Simulation summary

Crystal; Symmetry; Case; Method; Remark; Surface energy [J/m2]
rhombohedral NiTeS₂(11-20) slab; R-3m, No. 166; 6.8 Å film; PBEsol; -; 0.53
tetragonal Ba₄SbTe₂Cl(100) slab; I4/mmm, No. 139; 10.3 Å film; HSE06; -; 0.27
tetragonal SnHgNa₂Se₄(100) slab; I-4, No. 82; 6.7 Å film; TM; doubtful: it includes the strain energy of another functional's geometry; 0.25
trigonal In₂AuNi(11-20) slab; P-3m1, No. 164; 6.2 Å film; HSE06; doubtful: it includes the strain energy of another functional's geometry; 0.90
BaAu2GaAl; P4/nmm; (100) surface, 6.9 Å film; HISS; doubtful: it includes the strain energy of another functional's geometry; 0.75
Cu3Si2; R-3m; (0001) surface, 9.8 Å film; HSE06; doubtful: it includes the strain energy of another functional's geometry; 1.57
tetragonal Pd₇Ti(100) slab; I4/mmm, No. 139; 5.8 Å film; r2SCAN; -; 1.89
Sr2Pd2Ga; Fdd2; (100) surface, 5.1 Å film; HSE06; doubtful: it includes the strain energy of another functional's geometry; 0.83
tetragonal NbZrHf₂N₄(100) slab; I-4m2, No. 119; 9.0 Å film; HSEsol; doubtful: it includes the strain energy of another functional's geometry; 1.77
cubic RuMnNbTi(110) slab; F-43m, No. 216; 6.5 Å film; r²SCAN+rVV10; doubtful; 2.71
orthorhombic ZnBaO₂(100) slab; Pnma, No. 62; 11.9 Å film; r2SCAN; -; 1.05
HfZr2S6; P-3m1; (11-20) surface, 4.7 Å film; PBEsol; -; 0.10